Simulation summary

Compound; Symmetry; Theory; Result
Mg3HgS4; Pmn21; r2SCAN; "pressure coefficient of the band gap dE_g/dP 61.5 meV/GPa; calculated bandgap volume deformation potential αV -3.64 eV; calculated direct-gap volume deformation potential aV -3.64 eV; bulk modulus under hydrostatic loading 59.3 GPa"
rhombohedral HfIn3Y3Se8; R-3m; r2SCAN+rVV10; "pressure coefficient of the band gap dE_g/dP -183 meV/GPa; calculated bandgap volume deformation potential αV 6.75 eV; calculated direct-gap volume deformation potential aV 6.75 eV; bulk modulus under hydrostatic loading 36.9 GPa"
Ca8PtN4; F-43m; r2SCAN; "pressure coefficient of the band gap dE_g/dP -7.3 meV/GPa; calculated bandgap volume deformation potential αV 0.39 eV; calculated direct-gap volume deformation potential aV 0.87 eV; bulk modulus under hydrostatic loading 53.1 GPa"
tetragonal VNiMg14O16; P4/mmm; r2SCAN+U; "pressure coefficient of the band gap dE_g/dP 3.6 meV/GPa; calculated bandgap volume deformation potential αV -0.62 eV; slope of ln(magnetic moment) vs. ln(volume) 0.06; bulk modulus under hydrostatic loading 171 GPa"